Computed values

the reaction Ru(dmbd)(CO)3* → Ru(CO)3* + dmbd* on Ru(0001) precovered with 3.8 NH per nm², 1.59 nm² cell, dmbd: 2,3-dimethylbutadiene / harmonic transition-state theory on rev-vdW-DF2 (remark: this method missed its lab check on clean surfaces' barriers; a ligand is bound by another atom than usual; a lower path may have been missed; only an estimate, as no saddle converged; may be too fast, as any rise to the separated fragments isn't counted) / log10 of the forward rate coefficient in s⁻¹ at 200 °C: -5.7 / log10 of the forward rate coefficient in s⁻¹ at 300 °C: -2.3 / log10 of the forward rate coefficient in s⁻¹ at 400 °C: 0.0
SiF2CH3* dissociation to SiFCH3* and F* on C54-phase TiSi2(131) with mixed Si/Ti termination (indexed with a < b < c) / harmonic transition-state theory on RPBE//rev-vdW-DF2 (remark: a reactant or product has no intact minimum; further bonds break past the saddle) / log10 of the forward rate coefficient in s⁻¹ at 200 °C: 12.6 / log10 of the forward rate coefficient in s⁻¹ at 300 °C: 12.6 / log10 of the forward rate coefficient in s⁻¹ at 400 °C: 12.6
the reaction Rh(acac)(CO)2* → Rh(CO)2* + acac* on Rh(211) precovered with 5.6 CH3 per nm², 1.78 nm² cell, acac: acetylacetonate / harmonic transition-state theory on r²SCAN+rVV10//rev-vdW-DF2 (remark: the same calculation in rev-vdW-DF2 missed its lab check on clean surfaces' barriers; the slab's lower magnetic state isn't used; may be too fast, as any rise to the separated fragments isn't counted) / log10 of the forward rate coefficient in s⁻¹ at 200 °C: 8.7 / log10 of the forward rate coefficient in s⁻¹ at 300 °C: 9.3 / log10 of the forward rate coefficient in s⁻¹ at 400 °C: 9.8 / log10(reaction probability per collision from the gas) at 300 °C, site blocking by the layer ignored: 0.0
reaction Ti(N(CH3)2)3(Cp)* → Ti(cyclo[CCHCHCHCH])(N(CH3)2)3* + H* on N/Ti-terminated TiN(100) / harmonic transition-state theory on rev-vdW-DF2 (remark: this method missed its lab check on barriers) / log10 of the forward rate coefficient in s⁻¹ at 200 °C: 5.8 / log10 of the forward rate coefficient in s⁻¹ at 300 °C: 7.2 / log10 of the forward rate coefficient in s⁻¹ at 400 °C: 8.2